DFT results

compound & symmetry & functional & result \\
\hline
tetragonal LiAcAgGe$_{2}$ & I$\bar{4}$m2 & r²SCAN & plasma frequency 4.00 eV; rms Fermi velocity 7.02 ×10⁵ m/s; resistivity times mean free path 22.5 ×10⁻¹⁶ Ω m²; lowest plasma frequency 3.76 eV; highest plasma frequency 4.12 eV; resistivity times mean free path along best axis 21.4 ×10⁻¹⁶ Ω m² \\
ScCo2Al10 & Cmcm & r²SCAN & plasma frequency 2.51 eV; rms Fermi velocity 3.23 ×10⁵ m/s; resistivity times mean free path 28.4 ×10⁻¹⁶ Ω m²; lowest plasma frequency 2.02 eV; highest plasma frequency 2.76 eV; resistivity times mean free path along best axis 23.0 ×10⁻¹⁶ Ω m² \\
CaRhBi & Pnma & r²SCAN & plasma frequency 3.46 eV; rms Fermi velocity 4.55 ×10⁵ m/s; resistivity times mean free path 20.0 ×10⁻¹⁶ Ω m²; lowest plasma frequency 3.06 eV; highest plasma frequency 3.82 eV; resistivity times mean free path along best axis 16.0 ×10⁻¹⁶ Ω m² \\
monoclinic Mg$_{8}$RhAu$_{2}$ & C2/m & r²SCAN & plasma frequency 5.66 eV; rms Fermi velocity 8.04 ×10⁵ m/s; resistivity times mean free path 13.1 ×10⁻¹⁶ Ω m²; lowest plasma frequency 4.76 eV; highest plasma frequency 6.16 eV; resistivity times mean free path along best axis 11.2 ×10⁻¹⁶ Ω m² \\
monoclinic Ni$_{4}$PdSe$_{8}$ & C2/m & r²SCAN & plasma frequency 2.94 eV; rms Fermi velocity 3.53 ×10⁵ m/s; resistivity times mean free path 21.9 ×10⁻¹⁶ Ω m²; lowest plasma frequency 2.70 eV; highest plasma frequency 3.16 eV; resistivity times mean free path along best axis 19.0 ×10⁻¹⁶ Ω m² \\
hexagonal Y$_{2}$Ir$_{3}$Si & P6$_{3}$/mmc & r²SCAN & plasma frequency 3.31 eV; rms Fermi velocity 3.65 ×10⁵ m/s; resistivity times mean free path 17.5 ×10⁻¹⁶ Ω m²; lowest plasma frequency 2.68 eV; highest plasma frequency 4.28 eV; resistivity times mean free path along best axis 11.5 ×10⁻¹⁶ Ω m² \\
cubic Na$_{2}$Pd$_{6}$P & Fm$\bar{3}$m & r²SCAN & plasma frequency 3.55 eV; rms Fermi velocity 5.55 ×10⁵ m/s; resistivity times mean free path 22.3 ×10⁻¹⁶ Ω m² \\
monoclinic Pt$_{2}$InBi$_{2}$ & P2$_{1}$/m & r²SCAN & plasma frequency 3.96 eV; rms Fermi velocity 6.47 ×10⁵ m/s; resistivity times mean free path 21.2 ×10⁻¹⁶ Ω m²; lowest plasma frequency 3.08 eV; highest plasma frequency 4.88 eV; resistivity times mean free path along best axis 13.9 ×10⁻¹⁶ Ω m² \\
tetragonal Hf$_{2}$RhGa$_{2}$ & P4/mbm & r²SCAN & plasma frequency 3.13 eV; rms Fermi velocity 3.97 ×10⁵ m/s; resistivity times mean free path 20.7 ×10⁻¹⁶ Ω m²; lowest plasma frequency 2.69 eV; highest plasma frequency 3.87 eV; resistivity times mean free path along best axis 14.8 ×10⁻¹⁶ Ω m² \\
hexagonal La$_{3}$Au$_{2}$Sb$_{3}$ & P6$_{3}$/mmc & r2SCAN+rVV10 & plasma frequency 0.52 eV; rms Fermi velocity 2.36 ×10⁵ m/s; resistivity times mean free path 496 ×10⁻¹⁶ Ω m²; lowest plasma frequency 0.22 eV; highest plasma frequency 0.62 eV; resistivity times mean free path along best axis 371 ×10⁻¹⁶ Ω m² \\
hexagonal TiFeSi & P$\bar{6}$2m & r²SCAN & plasma frequency 2.32 eV; rms Fermi velocity 2.49 ×10⁵ m/s; resistivity times mean free path 24.0 ×10⁻¹⁶ Ω m²; lowest plasma frequency 1.76 eV; highest plasma frequency 3.15 eV; resistivity times mean free path along best axis 13.7 ×10⁻¹⁶ Ω m² \\
tetragonal BaRuZn$_{2}$Ga & P4/mmm & r²SCAN & plasma frequency 3.96 eV; rms Fermi velocity 6.21 ×10⁵ m/s; resistivity times mean free path 21.8 ×10⁻¹⁶ Ω m²; lowest plasma frequency 3.59 eV; highest plasma frequency 4.60 eV; resistivity times mean free path along best axis 15.7 ×10⁻¹⁶ Ω m² \\
rhombohedral ScMg$_{8}$Au$_{6}$ & R$\bar{3}$ & r²SCAN & plasma frequency 3.79 eV; rms Fermi velocity 5.55 ×10⁵ m/s; resistivity times mean free path 20.9 ×10⁻¹⁶ Ω m²; lowest plasma frequency 3.49 eV; highest plasma frequency 3.93 eV; resistivity times mean free path along best axis 19.9 ×10⁻¹⁶ Ω m² \\
Ta4Zn5 & I4/mmm & r²SCAN & plasma frequency 4.59 eV; rms Fermi velocity 5.55 ×10⁵ m/s; resistivity times mean free path 13.8 ×10⁻¹⁶ Ω m²; lowest plasma frequency 3.41 eV; highest plasma frequency 6.33 eV; resistivity times mean free path along best axis 7.17 ×10⁻¹⁶ Ω m² \\
Zr2VS4 & C2/m & r²SCAN & plasma frequency 2.44 eV; rms Fermi velocity 3.48 ×10⁵ m/s; resistivity times mean free path 31.3 ×10⁻¹⁶ Ω m²; lowest plasma frequency 1.59 eV; highest plasma frequency 2.87 eV; resistivity times mean free path along best axis 24.1 ×10⁻¹⁶ Ω m² \\
monoclinic Sc$_{6}$Ir$_{2}$O & P2$_{1}$/c & r²SCAN & plasma frequency 1.71 eV; rms Fermi velocity 1.71 ×10⁵ m/s; resistivity times mean free path 30.7 ×10⁻¹⁶ Ω m²; lowest plasma frequency 1.53 eV; highest plasma frequency 1.83 eV; resistivity times mean free path along best axis 27.1 ×10⁻¹⁶ Ω m² \\
orthorhombic Zr$_{4}$PdCu$_{3}$ & Pmm2 & r²SCAN & plasma frequency 2.29 eV; rms Fermi velocity 2.22 ×10⁵ m/s; resistivity times mean free path 23.4 ×10⁻¹⁶ Ω m²; lowest plasma frequency 1.55 eV; highest plasma frequency 2.92 eV; resistivity times mean free path along best axis 15.9 ×10⁻¹⁶ Ω m² \\
cubic Au$_{2}$PdSn & F$\bar{4}$3m & r²SCAN & plasma frequency 7.12 eV; rms Fermi velocity 9.46 ×10⁵ m/s; resistivity times mean free path 10.5 ×10⁻¹⁶ Ω m² \\
hexagonal Sc$_{2}$SbSe & P$\bar{6}$m2 & r²SCAN & plasma frequency 3.31 eV; rms Fermi velocity 4.61 ×10⁵ m/s; resistivity times mean free path 21.1 ×10⁻¹⁶ Ω m²; lowest plasma frequency 3.13 eV; highest plasma frequency 3.64 eV; resistivity times mean free path along best axis 16.6 ×10⁻¹⁶ Ω m² \\
orthorhombic La$_{3}$ZnO & Imma & r2SCAN+rVV10 & plasma frequency 2.96 eV; rms Fermi velocity 3.69 ×10⁵ m/s; resistivity times mean free path 21.8 ×10⁻¹⁶ Ω m²; lowest plasma frequency 2.92 eV; highest plasma frequency 3.00 eV; resistivity times mean free path along best axis 21.3 ×10⁻¹⁶ Ω m² \\
hexagonal LaCuGa & P$\bar{6}$m2 & r²SCAN & plasma frequency 2.98 eV; rms Fermi velocity 4.00 ×10⁵ m/s; resistivity times mean free path 26.2 ×10⁻¹⁶ Ω m²; lowest plasma frequency 2.97 eV; highest plasma frequency 3.00 eV; resistivity times mean free path along best axis 21.8 ×10⁻¹⁶ Ω m² \\
orthorhombic MgGa$_{2}$ & Pbam & r²SCAN & plasma frequency 4.68 eV; rms Fermi velocity 7.60 ×10⁵ m/s; resistivity times mean free path 18.6 ×10⁻¹⁶ Ω m²; lowest plasma frequency 3.29 eV; highest plasma frequency 6.18 eV; resistivity times mean free path along best axis 12.0 ×10⁻¹⁶ Ω m² \\
tetragonal MgTiNi$_{14}$ & P4/mmm & r²SCAN & plasma frequency 3.45 eV; rms Fermi velocity 2.21 ×10⁵ m/s; resistivity times mean free path 13.1 ×10⁻¹⁶ Ω m²; lowest plasma frequency 2.74 eV; highest plasma frequency 3.76 eV; resistivity times mean free path along best axis 12.0 ×10⁻¹⁶ Ω m² \\
rhombohedral Pd$_{3}$Se$_{4}$ & R$\bar{3}$m & r2SCAN+rVV10 & plasma frequency 4.61 eV; rms Fermi velocity 6.75 ×10⁵ m/s; resistivity times mean free path 16.1 ×10⁻¹⁶ Ω m²; lowest plasma frequency 3.43 eV; highest plasma frequency 5.10 eV; resistivity times mean free path along best axis 13.2 ×10⁻¹⁶ Ω m² \\
orthorhombic TiW & Pbcm & r²SCAN & plasma frequency 3.75 eV; rms Fermi velocity 2.61 ×10⁵ m/s; resistivity times mean free path 10.3 ×10⁻¹⁶ Ω m²; lowest plasma frequency 3.16 eV; highest plasma frequency 4.29 eV; resistivity times mean free path along best axis 7.60 ×10⁻¹⁶ Ω m² \\
monoclinic ScFe$_{4}$B$_{4}$ & P2$_{1}$/m & r²SCAN & plasma frequency 2.25 eV; rms Fermi velocity 1.91 ×10⁵ m/s; resistivity times mean free path 20.8 ×10⁻¹⁶ Ω m²; lowest plasma frequency 1.85 eV; highest plasma frequency 2.55 eV; resistivity times mean free path along best axis 16.3 ×10⁻¹⁶ Ω m² \\
YRh2Zn & P4/mmm & r²SCAN & plasma frequency 4.84 eV; rms Fermi velocity 6.18 ×10⁵ m/s; resistivity times mean free path 13.3 ×10⁻¹⁶ Ω m²; lowest plasma frequency 3.88 eV; highest plasma frequency 5.26 eV; resistivity times mean free path along best axis 11.7 ×10⁻¹⁶ Ω m² \\
trigonal MgAgAu$_{2}$Zn$_{2}$ & P$\bar{3}$m1 & r²SCAN & plasma frequency 7.91 eV; rms Fermi velocity 12.8 ×10⁵ m/s; resistivity times mean free path 10.4 ×10⁻¹⁶ Ω m²; lowest plasma frequency 7.24 eV; highest plasma frequency 8.23 eV; resistivity times mean free path along best axis 9.71 ×10⁻¹⁶ Ω m² \\
tetragonal Ca$_{2}$Ni$_{3}$PtSb$_{4}$ & P$\bar{4}$m2 & r²SCAN & plasma frequency 3.98 eV; rms Fermi velocity 4.87 ×10⁵ m/s; resistivity times mean free path 16.6 ×10⁻¹⁶ Ω m²; lowest plasma frequency 3.47 eV; highest plasma frequency 4.21 eV; resistivity times mean free path along best axis 14.7 ×10⁻¹⁶ Ω m² \\
tetragonal Rb$_{2}$AgCl$_{2}$F$_{2}$ & I4/mmm & r²SCAN & plasma frequency 1.61 eV; rms Fermi velocity 4.53 ×10⁵ m/s; resistivity times mean free path 88.6 ×10⁻¹⁶ Ω m²; lowest plasma frequency 0.28 eV; highest plasma frequency 1.96 eV; resistivity times mean free path along best axis 59.8 ×10⁻¹⁶ Ω m² \\
GeTaS2 & P63/mmc & r²SCAN & plasma frequency 4.11 eV; rms Fermi velocity 6.40 ×10⁵ m/s; resistivity times mean free path 21.5 ×10⁻¹⁶ Ω m²; lowest plasma frequency 2.43 eV; highest plasma frequency 4.73 eV; resistivity times mean free path along best axis 16.8 ×10⁻¹⁶ Ω m² \\
tetragonal La$_{8}$Ge$_{5}$As & I$\bar{4}$ & r²SCAN & plasma frequency 1.36 eV; rms Fermi velocity 1.47 ×10⁵ m/s; resistivity times mean free path 46.1 ×10⁻¹⁶ Ω m²; lowest plasma frequency 1.31 eV; highest plasma frequency 1.38 eV; resistivity times mean free path along best axis 44.6 ×10⁻¹⁶ Ω m² \\